Simulation summary

formula & space group & theory & bulk elastic modulus [GPa] \\
\hline
Pb$_{3}$GeSe$_{4}$ & R-3m & PET-OMAD-S (machine-learned potential) & 51 \\
Cd$_{3}$Zn$_{5}$S$_{6}$Te$_{2}$ & P3m1 & r2SCAN & 61 \\